ordered Sc$_{0.25}$Ga$_{0.75}$N (P3m1) by DFT-r2SCAN => formation energy -0.92 eV/atom
K2TlAsS3 (Cm) by DFT-r2SCAN => formation energy -0.86 eV/atom